DFT results

GaSb (F-43m) with Al on 3.12% of the Ga sites (5.5×10²⁰ cm⁻³) (periodic array of neutral dopants, at the undoped r2SCAN+rVV10 lattice, no spin-orbit coupling) was studied in r2SCAN meta-GGA (remark: not checked against measurements), where its energy of the L valley above the CBM (undoped) equals 0.194 eV, its L-valley energy shift with respect to the CB edge due to doping equals -0.023 eV, its height of the valley at 0.81 of the Γ-to-X distance above the bottom of the conduction band in the pure host equals 0.557 eV and its doping-induced shift of the conduction band valley at 0.81 of the way from Γ to X relative to the band edge equals -0.038 eV. Within LAK on r²SCAN geometries, a Zn atom (bonded to 4 O; 3.19 Å from the defect) at an O vacancy (charge +2; the missing O was bonded to 3 In and 1 Zn; nearest metals In at 2.2 Å, Zn at 2.2 Å, In at 2.5 Å, In at 2.5 Å and Zn at 3.2 Å) in amorphous oxide of In and Zn in the atomic ratio 1:2 (remark: such values missed their lab check; a learned potential made the glass; includes a lasting rearrangement of the glass) is found to have a ⁶⁷Zn quadrupolar coupling constant C_Q of -19.4 MHz. C(i) migration in hexagonal ZrB2 (P6/mmm) (carbon kicking out lattice B, highest saddle for diffusion in 3D, C next to 2 B and 2 Zr) was studied in r2SCAN meta-GGA (remark: rough, from a coarse k-mesh), where its relaxation volume equals 10.4 Å³. the reaction of SiBr4 with SiH2Cl2 to form SiHCl2SiBr3 and HBr in the gas phase was studied in ωB97X-D3(BJ), where its 298 K reaction entropy at 1 bar equals -1.1 J/(mol K) and its zero-point energy correction to the reaction enthalpy equals -6.2 kJ/mol. Within r2SCAN meta-GGA, the polar Pca2₁ phase of HfO2 with 6.25 cat.% Y and compensating vacancies on 1.56% of O sites (film constrained in plane to the (001) net of the polar phase, biaxially strained by -2%, own lowest-energy orientation, alloy modeled by one Hf30Y2O63 SQS) (remark: not checked against measurements) is found to have an energy relative to the polar orthorhombic Pca2_1 film of -23.8 meV per formula unit. Within HISS, As on Ge's site next to Bi on Ge's site in diamond-cubic Ge (Fd-3m) (net spin 0 μB at charge +2 and 1 μB at charge +1) (remark: one charge is never the lowest (negative U); the pair isn't bound at some charges; such values missed their lab check) is found to have an E_abs for electron photoemission to the conduction band from q = +1 (vertical) of 0.64 eV and a vertical emission energy for radiative hole capture at charge state +1 of 0.42 eV. Lithium on the zinc site in zinc-blende ZnS (F-43m) (μ_i = μ_i(pure element) for every species) was studied in r²SCAN with HSE06 band edges (remark: not checked against measurements), where its ΔH_f (E_F = E_VBM + E_g/2) equals -0.44 eV and its q minimizing the formation energy E_f(q) at E_F = E_g/2 above the VBM equals -1 e. Within rev-vdW-DF2, 1L-GaS on polar 1L-CuBiP2S6 (√3×√3 overlayer rotated by 30° on a 1×1 polar layer strained to match it, the polar layer's out-of-plane polarization pointing into GaS, which sits on the side holding the Cu) (remark: not checked against measurements) is found to have a d_int (distance between the layers' facing atomic planes) of 3.120 Å and an electric potential of the vacuum above relative to the vacuum below of 0.302 V. Within r²SCAN on HSE06 geometries, osmium on the titanium site in antiferrodistortive SrTiO3 (charge +1, spin 3/2, about C1 symmetry, nucleus: O with 2 Ti at 1.88 to 2.03 Å and 2 Sr at 2.68 to 2.70 Å, 4.27 Å from the atom with the most spin, mean of 2 alike) (remark: some of the distortion may be the host's own; in a test radical the isotropic part was over 25% off the all-electron value) is found to have an isotropic ¹⁷O HFCC of -0.46 MHz and a ¹⁷O anisotropic hfi parameter (A∥ − a)/2 of -0.45 MHz. Within r²SCAN ΔSCF on r²SCAN+rVV10 geometries, a Cl atom (bonded to Al; one of 2 alike) of intact adsorbed AlMeCl2 on Si(100)-(2×1), with one OH and one H on each dimer, and every OH on the same side of the row (coverage 0.85 per nm²) (remark: not checked against measurements; the surface is metastable, as it has a lower form) is found to have a core-level Cl 2p3/2 binding-energy shift (relative to Cl bonded to Al in gaseous AlMeCl2) of -2.62 eV, an initial-state part of the Cl 2p3/2 shift (relative to Cl bonded to Al in gaseous AlMeCl2) of -1.00 eV and a final-state (screening) part of the Cl 2p3/2 shift (relative to Cl bonded to Al in gaseous AlMeCl2) of -1.62 eV. Within transition-state theory with Eckart tunneling on PW6B95-D3(BJ)//ωB97X-D3(BJ), the gas-phase silylation Ti(N(CH3)2)2Cl2 + Si2H6 → Ti(N(CH3)2)(SiH3)Cl2 + SiH3N(CH3)2 (remark: not checked against measurements) is found to have a log10 of the high-pressure-limit rate constant (cm³ molecule⁻¹ s⁻¹) at 100 °C of -29.2, a log10 of the high-pressure-limit rate constant (cm³ molecule⁻¹ s⁻¹) at 200 °C of -26.5, a log10 of the high-pressure-limit rate constant (cm³ molecule⁻¹ s⁻¹) at 300 °C of -24.7 and a log10 of the high-pressure-limit rate constant (cm³ molecule⁻¹ s⁻¹) at 400 °C of -23.4. Within RPBE ΔSCF on r²SCAN+rVV10 geometries, a surface Ru atom (bonded to H, 6 Al and 4 Ru, and to C of the adsorbate; 0.1 Å above the adsorbate-free surface's top heavy atom) beside intact adsorbed CoCp2 on clean RuAl(110) (1.00 nm⁻² coverage) (remark: its lab check passed, but had no case like this; partly dissociated, with a bond stretched by over 18%; may be in another magnetic state; its calibration, in a metal, may not carry over; at best metastable, as a reacted form is lower) is found to have a Ru 3d5/2 binding energy (referenced to the Fermi level, calibrated to one measured line) of 278.91 eV. an extra Re atom in amorphous Ta50N32O18 (relaxed from the largest voids, mean over sites) was studied in r2SCAN meta-GGA (remark: not checked against measurements; a learned potential made the glass; the glass settled further at some sites), where its heat of solution relative to bulk Re equals 1.62 eV. Within DFT (PBEsol), polar orthorhombic (Pca21) ZrO2 with Ti on 12.5% of the cation sites ((001) film at -2% biaxial strain, one quasi-random Zr28Ti4O64 cell, uniform polarization reversal through the tetragonal structure) (remark: not checked against measurements) is found to have a barrier height for polarization switching of 51.5 meV per formula unit, an energy difference between the reversed and initial states at fixed dopant positions of 2.4 meV per formula unit and a switched charge density along c divided by two (P_s) of 63.1 μC/cm². The reaction SiH2(NEt2)2 → SiH2(NEt2)* + NEt2* (dissociative adsorption) on clean α-quartz SiO2(0001) with its dangling bonds closed by Si-O-Si linkages (1.44 nm² supercell) was studied in RPBE//r²SCAN+rVV10 (remark: r2SCAN+rVV10 missed its lab check on barriers; may be largely strain; the saddle may be that of another motion), where its energy barrier relative to the adsorbed reactants equals 4.43 eV, its ΔE‡ relative to separated reactants equals 4.79 eV and its overall activation energy (maximum energy increase from any state to any later state) equals 4.79 eV. Tin on the yttrium site in cubic Y2O3 (6-fold O-coordinated Y site, mean distance 2.28 Å, total magnetic moment 0 μB for q = +1 and 1 μB for q = 0) was studied in HISS (remark: one charge is never the lowest (negative U); the host also self-traps holes; such values missed their lab check), where its emission linewidth at 0 K for hole capture by the 0 charge state equals 0.73 eV.